First-principles data

When La<sub>3</sub>IrNi<sub>2</sub>Sn<sub>3</sub> intermetallic in #189 is calculated with TM, the DOS within ~0.2 eV of E<sub>F</sub> is 0.460 states/eV per atom.
When a (11-20) thin film of platinum boride (PtB) (about 9 Å thick, with Ni for the outermost Pt) is calculated with DFT (r2SCAN), the DOS within ~0.2 eV of E<sub>F</sub> is 0.198 states/eV per atom.
When barium strontium tin sulfide (BaSrSnS<sub>4</sub>) in #11 is calculated with DFT (PBEsol), the formation energy is -1.44 eV/atom.
We ran DFT (PBEsol) on the (100) surface of scandium manganese silicide (ScMnSi) in #129 (5.6 Å film) and found that its net spin moment is 0.57 μB per atom.
When the (100) surface of potassium copper vanadium sulfide (K<sub>2</sub>CuVS<sub>4</sub>) in #70 (4.0 Å film) is calculated with DFT (r2SCAN), the maximum atom-resolved spin moment is 2.285 μB.
We ran DFT (PBEsol) on a neutral At vacancy in Tl3OAt in P63/mmc (30-atom cell) (remark: doubtful) and found that its net spin magnetisation per cell is 0.000 μB and its maximum atom-resolved spin moment is 0.000 μB.
When neutral hafnium on the zinc site in zinc hafnium nitride (ZnHfN<sub>2</sub>) in #122 (32-atom cell, from the pure elements) is calculated with DFT (r2SCAN), the energy of formation is -0.71 eV.
When LiNbO3-type ZnTiO<sub>3</sub> in #161 is calculated with CAM-B3LYP, the calculated largest gap near E<sub>F</sub> is 7.878 eV and the calculated energy of the lowest unoccupied state relative to the highest occupied state is 7.878 eV. Experimentally, ZnTiO3 (R-3) has a band gap of 3.06 eV.
When a substitutional lanthanum impurity at the neodymium site in Bi2 I1 Nd1 O4 in #123 (1 in 4) is calculated with DFT (PBEsol), the energy of substitution is -0.22 eV.
When a neutral native carbon interstitial in C3 N2 Zr8 in #12 (26-atom cell, from the pure elements) is calculated with MACE-MPA-0 (machine-learned potential), the energy of formation is -1.82 eV.
We ran DD-r2SCANH on a substitutional hafnium impurity at the tungsten site in scheelite SrWO<sub>4</sub> (25% Hf) (remark: doubtful: the cells may differ in a second way, such as a distortion that only some of them made, so their differences needn't come from the stated change) and found that its calculated largest gap near E<sub>F</sub> is 3.718 eV, its calculated energy of the lowest unoccupied state relative to the highest occupied state is 3.718 eV and its maximum atom-resolved spin moment is 0.851 μB.
When B substituting for C (next to 5 Hf and 1 Mo) in Hf3MoC4 in P-1 (1 in 16) is calculated with DFT (r2SCAN), the energy of substitution is 0.78 eV.